non-spin-polarized r²SCAN+rVV10//rev-vdW-DF2 in VASP gives SiI2(CH3)2(ads) → SiI(CH3)2(ads) + I(ads) on the Cu(111) surface (remark: the same calculation in rev-vdW-DF2 missed its lab check; these minima needn't be the lowest) a forward barrier from the local minimum just before the transition state of 0.426 eV and a reverse barrier from the local minimum just after the transition state of 2.010 eV.